r2SCAN gives CrFeAs in P-62m a resistivity–mean free path product along the worst axis of 30.2 ×10⁻¹⁶ Ω m² and a transport spin polarization of -31 %.
r2SCAN gives half-Heusler HfIrBi a bismuth 6p occupation number per atom of 3.5 and a Bi 6p-band center vs. EF (occupied states) of -3.72 eV.